DFT results

DFT-r2SCAN gives an O atom (neighbours Zn at 2.04 Å (which has 4 O), In at 2.08 Å (4 O), In at 2.29 Å (6 O), In at 2.45 Å (5 O); 2.83 Å from the defect) at an O vacancy holding one H (charge +1; as H on metal; the missing O was bonded to 1 In and 2 Zn; nearest metals Zn at 2.0 Å, In at 2.1 Å, Zn at 2.3 Å, Ga at 2.8 Å and Ga at 3.0 Å) in InGaZnO4 in the amorphous phase (remark: not checked against measurements; a learned potential made the glass; without the cell's charged background, about 0.2 eV higher per unit of positive charge; with the core hole its sign may differ) an initial-state O 1s core-level binding energy shift relative to the O average in the defect-free film of 0.08 eV and a defect-induced initial-state shift in the O 1s binding energy of the same atom of 0.40 eV.